| Crystal | Symmetry | Case | Method | Remark | Result |
|---|---|---|---|---|---|
| H/Si(110) (1 H on each first-layer Si) | - | SnCl4 adsorbed, 1.25 nm² cell | transition-state theory on ωB97M-V//r²SCAN+rVV10 | not checked against measurements | decadic logarithm of the molecular desorption rate constant in s⁻¹ at 150 °C 12.2; decadic logarithm of the molecular desorption rate constant in s⁻¹ at 250 °C 13.0 |
| I-covered Cu(110) at a coverage of 1.4 I atoms/nm², starting from the clean surface | - | reaction I(g) → I(surface), 0.72 nm² cell | rev-vdW-DF2//r²SCAN+rVV10 | r2SCAN+rVV10 missed its lab check | cumulative average reaction energy up to this coverage, starting from zero -3.03 eV |
| the reaction HCOOH* → CHOH* + O* on Mo(110) precovered with 5.3 Cl per nm² | - | 1.12 nm² cell | rev-vdW-DF2 | not checked against measurements; the layer rearranges into a higher form than its reference, and a lower one may exist | reaction energy with each species adsorbed separately -0.98 eV |
| amorphous InGaZnO4 of low density (5.53 g/cm³) | - | In atom (neighbours O at 2.04, 2.05, 2.17, 2.35 and 2.52 Å; nearest metal Zn at 3.05 Å; 2.82 Å from the defect) at an O vacancy (charge +1; the missing O was bonded to 3 In and 1 Ga; nearest metals Ga at 2.2 Å, In at 2.3 Å, In at 2.4 Å, In at 2.8 Å and In at 3.0 Å) | HSE06 on r²SCAN geometries | not checked against measurements; a learned potential made the glass; this method's Ga and In couplings were 30 to 70% too small in two measured radicals; the isotropic part lacks core polarization; this form is never the stable one in HSE06 | Fermi contact term for ¹¹⁵In 85.0 MHz; ¹¹⁵In HFCC (smallest-magnitude principal component) 65.0 MHz; ¹¹⁵In A-tensor principal value (middle by absolute value) 69.0 MHz; ¹¹⁵In HFCC (largest-magnitude principal component) 121 MHz |
| H2O adsorbed on hydroxylated α-Al2O3(1-102), with 4.1 terminal OH and 4.1 bridging OH per nm² | - | coverage 0.82 per nm², intact | r²SCAN+rVV10 | - | distortion energy of the surface on adsorption 0.50 eV; adsorbate distortion energy 0.13 eV; adsorbate-slab interaction energy, excluding deformation energies -2.69 eV; ΔEc,nl on adsorption (nonlocal dispersion term) -0.15 eV; change in zero-point energy upon adsorption 0.13 eV; largest harmonic wavenumber of the adsorbed species 3156 1/cm |
| the reaction W(OH)F4* → WOF4* + H* on W(110) | - | - | harmonic transition-state theory on r²SCAN+rVV10//rev-vdW-DF2 | the same calculation in rev-vdW-DF2 missed its lab check on barriers | log10 of the forward rate constant in s⁻¹ at 200 °C 6.6; log10 of the forward rate constant in s⁻¹ at 300 °C 7.7; log10 of the forward rate constant in s⁻¹ at 400 °C 8.4; log10 kb (s⁻¹ per site, unit coverages) at 300 °C -0.3 |
| one Pt atom on free-standing pristine monolayer 1H-TaS2 | - | where it lands, in a periodic sheet of 48 atoms | rev-vdW-DF2 | - | work function on the side with the atom 5.74 eV |
| Ru (0001), bare | - | tetrakis(dimethylamido)hafnium adsorbed on a full inhibitor layer of butanethiol (bound by BuSH → C4H9S* + ½ H2; 5.7 per nm²), less one molecule per cell,, 1.57 nm² cell | transition-state theory on optB88-vdW//r²SCAN+rVV10 | not checked against measurements; with estimated vibrations | decadic logarithm of the molecular desorption rate constant in s⁻¹ at 150 °C 9.3; decadic logarithm of the molecular desorption rate constant in s⁻¹ at 250 °C 11.2; decadic logarithm of the molecular desorption rate constant in s⁻¹ at 350 °C 12.5 |
| non-crystalline HfO2 | - | reaction Hf-O + HF → Hf-F + H-O of one molecule with one Hf-O bond, at one 2.01 Å bond picked as typical, with the attacked Hf bonded to 5 O, and the leaving O to 3 Hf at angles of 104° and 137° to the bond | r²SCAN+rVV10 | this method missed its lab check on reaction energies; a learned potential made the glass; other bonds change too; the search is unsure in glasses with a metal; the molecule splits at another bond first; the attacked bond doesn't fully break | reaction energy ΔE referenced to the isolated molecule and the bare glass, negative if favorable -0.26 eV |
| zinc-blende Ge0.5Si0.5 | F-43m, No. 216 | indium-for-germanium substitution (In_Ge), ordered model, charge -1, no free-carrier scattering | HSE06 (partly with r²SCAN force constants) + T-matrix and Boltzmann transport | the same calculation in r2SCAN missed its lab check on dopants that give free carriers; the real, disordered material conducts heat much less well | concentration of defects at which the phonon thermal conductivity at 300 K falls by 10% 4.3e+18 cm⁻³; concentration of defects at which the phonon thermal conductivity at 300 K falls by 50% 8.8e+19 cm⁻³ |
| amorphous SiO2 (low density) | - | one CO molecule, at one cell's lowest site, centred 3.05 Å from the nearest atom of the undisturbed glass, closest contact C to O 2.93 Å | rev-vdW-DF2 on r²SCAN+rVV10 geometries | not checked against measurements; the glass is a bond-switching model | energy of solution from the gas phase (negative if energetically favourable) -0.23 eV |
| cubic RuSi | Pm-3m, No. 221 | sulfur diffusing interstitially, under 1 bar each of H2S and H2, as if the solution stayed dilute and no compound formed | PBEsol + harmonic transition-state theory on rescaled r²SCAN geometries and vibrations | not checked against measurements; the small cell strains the interstitial, raising its energy; the small cell strains the saddle, raising its energy | common logarithm of the permeability coefficient in atoms per metre per second at 100 °C -81.4; common logarithm of the permeability coefficient in atoms per metre per second at 400 °C -36.3; common logarithm of the permeability coefficient in atoms per metre per second at 800 °C -15.3 |